Q: What does DFT-r2SCAN give for FeOPrS2 in Pbcm, #57 (remark: 4f moments left out)?
A: The magnetic moment per atom is 0.00 Bohr magnetons per atom.

Task: estimate the DFT-HSE06 result for Be2Po3Zn in Fdd2, #43.
Answer: calculated electronic band gap 1.68 eV

Task: estimate the r2SCAN's bands with HSE06's correction to the gap (with spin-orbit coupling) result for AlCoFeTi in F-43m, #216 (temperature: 300, carriers: electrons, doping: 19).
Answer: calculated band gap including spin-orbit coupling 1.43 eV

Task: estimate the DFT-r2SCAN result for Cd2SSe3(102) in P21, #4.
Answer: γ_surf 0.36 J/m²

Q: What does r2SCAN+rVV10 give for Bi3NaSe5 in C2/m, #12?
A: The shear modulus μ is 19 GPa and the Young modulus is 49 GPa.

Q: What does DFT-r2SCAN give for FeZn7 in Fm-3m?
A: The ρ_calc is 7.82 g/cm3, the E_hull (compound itself excluded from the hull) is 25 meV/atom, the cohesive energy per atom is 1.85 eV/atom and the DOS at the Fermi level is 0.28 per eV per atom.
Experimentally, FeZn7 (δ1, P63/mmc) has a density of 7.25 g/cm³.

Q: What does Boltzmann equation in r2SCAN+U give for BaNiO2 in Cmcm, #63 (temperature: 300)?
A: The Tr(κ_ph)/3 at 300 K from the phonon Boltzmann equation at the r2SCAN+U level is 5.90 W/m-K, the lowest directional κ_L at 300 K (r2SCAN+U, phonon BTE) is 2.85 W/m-K, the lattice thermal conductivity anisotropy κ_max/κ_min at 300 K (r2SCAN+U, BTE) is 4.20, the mean phonon Γ/ω at 300 K (r2SCAN+U BTE) is 2.18 % and the κ_C/(κ_P + κ_C) at T = 300 K (r2SCAN+U phonon BTE) is 3.55 %.

Task: estimate the r2SCAN+rVV10 result for Ga2KTe3Tl in P2/m, #10.
Answer: E_f -0.60 eV/atom

Q: What does DFT-r2SCAN give for pyrite-type O2Ru?
A: The E_f is -1.12 eV/atom.
Measurements on O2Ru (P42/mnm) find a formation enthalpy of -72.8 kcal/mol (298 K).

Task: estimate the DFT-r2SCAN result for HoMn9Sc2 in R-3m, #166.
Answer: V/N 17.1 Å3/atom

Q: What does DFT-r2SCAN give for RuV in Pmma, #51?
A: The bulk modulus K is 262 GPa.

Task: estimate the strained cells' stresses (r2SCAN+rVV10) result for Sb2Se3 in C2/m, #12 (temperature: 600, bands: hse06, carriers: electrons, doping: 19).
Answer: longitudinal modulus used as AMSET input 52 GPa